First-principles data

optB86b-vdW predicts that Sr4Sc2TaNbO12 [I4/mmm] (remark: doubtful: it includes the strain energy of another functional's geometry) has an energy of mixing ΔE_mix (reference states: Sr2ScTaO6 and Sr2ScNbO6, both in space group P4/mmm) of 0.040 meV/atom.